DFT results

| crystal | system | theory | remark | E(singlet) − E(triplet) [eV] |
|---|---|---|---|---|
| gaseous RuH(PF3)⁺ | triplet, cation of: hydrido(trifluorophosphine)ruthenium | r2SCAN-D4//ωB97X-D3(BJ) | the singlet is spin-contaminated, so the true gap is probably about twice this | 0.26 |
| gaseous BiO⁻ | triplet, anion of: bismuth monoxide | r2SCAN-D4//ωB97X-D3(BJ) | the singlet is spin-contaminated, so the true gap is probably about twice this | 0.22 |